Simulation summary

Al-site Si near the a-Al2O3/a-SiO2 interface (within a-Al2O3, 1.0 Å beyond interface 2, first shell of 4 O) was studied in HISS (remark: one site in one model; a metastable level in HSE06; the glass itself may hold the carrier; the same calculation in HSE06 missed its lab check), where its E(0/-1) − EV, with EV of amorphous Al2O3 equals 5.97 eV.